DFT results

With transition-state theory on optB88-vdW//r2SCAN+rVV10, we obtain for Mo(CO)6 adsorbed on a full inhibitor layer of benzotriazole (bound by benzotriazole → C6H4N3* + ½ H2; 5.0 per nm²) on clean TiN(100) (lateral cell area 1.78 nm², under 10 Pa of gas) (remark: not checked against measurements; with estimated vibrations) a log10 of the equilibrium fractional coverage by the intact molecule, ignoring reactions (250 °C) of -8.5.
Calculations on H2O adsorbed on a full inhibitor layer of acetic acid (bound by AcOH + OH* → C2H3O2* + H2O; 6.7 per nm²) on amorphous HfO2 with 6.7 OH per nm² (1.19 nm² cell, gas at 10 Pa) with transition-state theory on r2SCAN+rVV10 (remark: this method missed its lab check on layers' densities and losses; one patch of a glass that a learned potential made) yield a log10 of the equilibrium fractional coverage by the intact molecule, ignoring reactions (250 °C) of -6.1.
Calculations on RuO4 adsorbed on a full inhibitor layer of 1-hexyne (bound by BuCCH → C6H9* + ½ H2; 6.3 per nm²), less one molecule per cell, on bare Ru(0001) (1.57 nm² cell, gas at 10 Pa) with transition-state theory on rev-vdW-DF2//r2SCAN+rVV10 (remark: not checked against measurements; it binds more strongly between the inhibitors; the adsorbed precursor is ionized, so this holds only at about one per cell; with estimated vibrations) yield a log10 of the equilibrium fractional coverage by the intact molecule, ignoring reactions (250 °C) of -5.5.
Calculations on H2O adsorbed on a full inhibitor layer of (dimethylamino)dimethyl(octyl)silane (bound by SiMe2(nOct)(NMe2) + H* → SiC10H23* + C2H7N; 2.8 per nm²) on amorphous SiO₂ surface bearing 4.1 OH groups per nm² (lateral cell area 1.45 nm², under 10 Pa of gas) with transition-state theory on optB88-vdW//r2SCAN+rVV10 (remark: r2SCAN+rVV10 missed its lab check on layers' densities and losses; one patch of a glass that a learned potential made; the reference surface relaxed to a lower form; the slab has a lower form) yield a log10 of the equilibrium fractional coverage by the intact molecule, ignoring reactions (250 °C) of -7.3.